formula, space group, theory, on-site magnetic moment m_Pt [μ_B]
Fe₂Co₃Pt, "P1̄, #2", r2SCAN meta-GGA, 0.37